When a regular Si-Si bond near the interface of SiO2 on Si(001) (model 3) (1.5 Å into the Si from interface 1, at a site bonded to 1 O + 3 Si) is calculated with HISS (remark: one site in one model; one charge is only metastable; the same calculation in HSE06 missed its lab check), the ε(+2/0) − E_VBM, Si is -0.60 eV. We ran r²SCAN on a Si dangling bond (backed by two Si and one O) with B in place of the Si near the interface of HfO2/SiO2 on Si(001) (interface 1 (SiO2 on the upper Si(001) face), 0.6 Å into the Si) (remark: one site in one model; one charge is only metastable; its depth differs with its charge; the same calculation in HSE06 missed its lab check) and found that its ε(+1/0) − E_VBM, Si is -1.85 eV.